Computed values

1. sulvanite-type Cu$_3$NbTe$_4$, (111) facet: DFT-r2SCAN (remark: may be polar) surface energy 0.57 J/m2
2. Ca$_3$Ga$_2$P$_4$ (C2/c), (001) facet: r2SCAN+rVV10 surface energy 0.85 J/m2
3. Mn5Fe (Cmmm), (131) surface: DFT-r2SCAN surface energy 1.86 J/m2
4. MgAg$_3$Sn (Cmcm), (111) facet: DFT-r2SCAN surface energy 0.77 J/m2